| formula | theory | remark | harmonic free energy of adsorption at 10 Pa (200 °C) [eV] | harmonic free energy of adsorption at 10 Pa (300 °C) [eV] | harmonic free energy of adsorption at 10 Pa (400 °C) [eV] |
|---|---|---|---|---|---|
| CH$_{2}$CHCHCCH$_{2}$ adspecies on the Si-terminated (011) surface of PtSi (cell axes b < a < c) | optB88-vdW//rev-vdW-DF2 | the same calculation in rev-vdW-DF2 missed its lab check on binding energies | -1.46 | -1.17 | -0.88 |